Task: estimate the DFT (r2SCAN) result for the (01-1) surface of ZnMoO4 in P-1.
Answer: ionisation energy 7.51 eV

Task: estimate the r2SCAN+rVV10 result for La3BiO2Se(11-20) surface in R3m.
Answer: ionisation energy 3.34 eV